| Crystal | Space group | System | Theory | Remark | Substitution energy E_sub [eV] |
|---|---|---|---|---|---|
| Cr2GaC MAX phase | P63/mmc | Zr substituting for Ga, 1 in 8 | WC | doubtful: it includes the strain energy of another functional's geometry | -0.21 |
| full-Heusler Co₂FeAl | - | Ge_Fe center, 1 out of 8 | PET-OMat-S (machine-learned potential) | - | -0.02 |
| hexagonal perovskite Ba₅Nb₄O₁₅ | - | Sb_Nb center (3-fold site), 1 out of 4 | SCAN+rVV10 | - | 5.79 |
| Sn8GeSi7 | P-4 | Ga substituting for Sn (site 2 of 4), 1 in 16 | hybrid DFT (HSE06) | doubtful: it includes the strain energy of another functional's geometry | 0.18 |
| Nb₃Au | P4/mmm, tetragonal | Cu_Au center, 1 out of 8 | hybrid DFT (HSE06) | doubtful: it includes the strain energy of another functional's geometry | 0.71 |
| BiSb₃Te₃ | C2/m, monoclinic | Cl_Te center (next to 3 Bi and 3 Sb), 1 out of 18 | HSE06+D3(BJ) | doubtful: it includes the strain energy of another functional's geometry | -0.22 |
| IrCo₂Cu₂Al₅ | C2/m, monoclinic | Si_Al center (next to 3 Al, 3 Co, 3 Cu and 2 Ir), 1 out of 15 | DFT (LDA) | doubtful: it includes the strain energy of another functional's geometry | -0.18 |
| Y₆Sb₂As₃Te | P1̄, triclinic | Mo_Sb center, 1 out of 6 | hybrid DFT (HSE06) | doubtful: it includes the strain energy of another functional's geometry | 6.50 |
| Hg₃Se₂Te | Pmm2, orthorhombic | Sb_Te center, 1 out of 4 | mBEEF | - | 0.89 |
| Ti₂WNi | Fm3̄m, cubic | Hf_Ti center, 1 out of 16 | r²SCAN+SOC | doubtful: it includes the strain energy of another functional's geometry | 0.35 |
| AlSBr | C2/m | Cd substituting for Al, 1 in 12 | HSE06+D3(BJ) | doubtful: it includes the strain energy of another functional's geometry | 3.02 |
| delafossite silver gallium oxide | R3̄m, rhombohedral | Sb_Ga center, 1 out of 7 | vdW-DF-cx | doubtful: it includes the strain energy of another functional's geometry | 3.59 |
| HfTe3 | P21/m | Na substituting for Hf, 1 in 8 | vdW-DF3-opt1 | doubtful: it includes the strain energy of another functional's geometry | 2.58 |
| CdSn₃O₄ | P2₁/m, monoclinic | N_O center (site 1 of 4), 1 out of 16 | DFT (r2SCAN) | doubtful: it includes the strain energy of another functional's geometry | 4.02 |
| Sr₃Au₂Al₇ | C2/m, monoclinic | Sn_Al center (7-fold site), 1 out of 21 | SG4 | doubtful: it includes the strain energy of another functional's geometry | -0.30 |
| Ba₂AuAg₃Sn₄ | P4̄m2, tetragonal | In_Au center, 1 out of 4 | rMS-RPBEl | doubtful: it includes the strain energy of another functional's geometry | 0.28 |
| NbW₃Se₅Te₃ | P3m1, trigonal | P_Se center (site 3 of 5), 1 out of 15 | DFT (r2SCAN) | doubtful: it includes the strain energy of another functional's geometry | 1.18 |
| AgHg₂GaTe₄ | I4̄2m, tetragonal | Cd_Hg center, 1 out of 8 | DFT (r2SCAN) | - | -0.72 |
| ditantalum silicide (Ta₂Si) | I4/mcm, tetragonal | Mo_Si center, 1 out of 8 | r²SCAN+rVV10+SOC | - | 3.32 |
| Pd2Si | P31m | W substituting for Si (site 2 of 2), 1 in 9 | DFT (r2SCAN) | - | 3.15 |
| BaMnAl₃ | Pm3̄m, cubic | La_Ba center, 1 out of 8 | DFT (LDA) | doubtful: it includes the strain energy of another functional's geometry | -0.63 |
| ScZr₅N₆ | C2/m, monoclinic | Hf_Zr center (site 3 of 3), 1 out of 15 | r²SCAN+D3(BJ) | - | 0.04 |
| silicon disulfide (SiS₂) | P2₁/c, monoclinic | Zn_Si center, 1 out of 12 | HSE06+D3(BJ) | doubtful: it includes the strain energy of another functional's geometry | 3.69 |
| tetragonal PbTiO3 | P4mm | Ge substituting for Pb, 1 in 8 | hybrid DFT (HSE06) | doubtful: it includes the strain energy of another functional's geometry | 0.45 |
| Mg2CdHgSe4 | I-42m | Au substituting for Hg, 1 in 4 | BLYP+D3 | doubtful: it includes the strain energy of another functional's geometry | 1.52 |
| Ga4As3Bi | C2 | Te substituting for As (site 1 of 2), 1 in 18 | MS-PBEl | doubtful: it includes the strain energy of another functional's geometry | 0.38 |
| Sr₅Pb₃F | Fmmm, orthorhombic | As_Pb center (9-fold site), 1 out of 12 | DFT (r2SCAN) | - | -1.38 |
| MgSnZn₂O₄ | Cm, monoclinic | Cd_Zn center (site 2 of 2), 1 out of 8 | DFT (PBEsol) | - | 0.59 |
| BaZnGa | P6₃/mmc, hexagonal | Ca_Ba center, 1 out of 8 | SevenNet-l3i5 (machine-learned potential) | - | 0.20 |
| Sc₆ZrSe₈ | I4/mmm, tetragonal | Te_Se center (6-fold site), 1 out of 16 | optPBE-vdW | - | 1.36 |
| Ta₄RhCo | P4/mcc, tetragonal | Fe_Co center, 1 out of 4 | PET-OMat-S (machine-learned potential) | - | 0.29 |
| Ag₂FeSnSe₄ | Pmn2₁, orthorhombic | Sb_Sn center, 1 out of 4 | DFT (PBEsol) | doubtful: it includes the strain energy of another functional's geometry | 0.72 |